When Ru5Ag3 (space group Amm2) is calculated with DFT-PBEsol, the E_form is 0.56 eV atom⁻¹. When Cl6 Mo1 (space group #162) is calculated with r2SCAN+D3(BJ), the lowest zone-centre optic mode frequency (negative when imaginary) is 66.48 cm-1. Experiment gives Ca1 O1 (Fm-3m) a formation enthalpy of -635.5 kJ/mol (298.15 K). When Ca1 O1 is calculated with RPA@r2SCAN, the E_form is -3.23 eV atom⁻¹. We ran DFT-PBEsol on I1 Li1 Mn2 O6 (space group #146) and found that its VRH shear modulus G is 26.97 GPa, its E_VRH is 73.26 GPa, its elastic stiffness constant C11 is 182.6 GPa, its elastic stiffness constant C12 is 101.0 GPa, its elastic stiffness constant C13 is 36.58 GPa and its elastic stiffness constant C33 is 111.7 GPa.